CHC* + O* → C2* + OH* step on the (100) surface of Rh
functional: rev-vdW-DF2
length of the breaking C-H bond in the transition state: 1.35 Å
TS H···O distance (bond formation): 1.28 Å
magnitude of the imaginary frequency at the transition state in the rigid-slab approximation: 1471 cm-1
net adsorbate charge at the transition state from Bader analysis: -1.12 e
ΔE_ZPE‡ for the forward reaction: -0.10 eV

Ru(acac)2(CO)2* -> Ru(CH3C(O)CHC(CH2)O)(acac)(CO)2* + H* on Ru(10-15), Si precoverage 5.9 per nm², 1.69 nm² cell, acac: acetylacetonate
functional: rev-vdW-DF2
length of the breaking C-H bond in the transition state: 1.50 Å
magnitude of the imaginary frequency at the transition state in the rigid-slab approximation: 668 cm-1
net adsorbate charge at the transition state from Bader analysis: -1.28 e
ΔE_ZPE‡ for the forward reaction: -0.17 eV